DFT results

CrBO3 in R-3c (spins alternating (0001) planes) was studied in PW91, where its maximum site-projected spin moment equals 2.745 μ_B.

tetragonal Eu2SrCl6 in P42/mnm, No. 136 was studied in PBE+U, where its maximum site-projected spin moment equals 6.740 μ_B.